DFT results

| crystal | space group | system | functional | remark | result |
|---|---|---|---|---|---|
| intermetallic CaSc2Zn9 (100) surface | C2/m | slab thickness = 4.3 Å | HISS | - | density of states N(E) averaged over approximately EF ± 0.2 eV 0.585 states/eV per atom |
| VCu2 | I4/mmm | (001) surface, 11.3 Å film | DFT-HSE06 | - | density of states N(E) averaged over approximately EF ± 0.2 eV 0.864 states/eV per atom |
| CaMnNiP2 | I-4m2 | (100) surface, 5.7 Å film | DFT (LDA) | - | density of states N(E) averaged over approximately EF ± 0.2 eV 0.708 states/eV per atom; spin polarisation near the Fermi level 0.38 %; maximum site-projected spin moment 1.737 μB |
| intermetallic Mg4MnPd5 (110) surface | P4/mmm | slab thickness = 4.3 Å | r2SCAN+rVV10 | not the ground state; doubtful | density of states N(E) averaged over approximately EF ± 0.2 eV 0.360 states/eV per atom |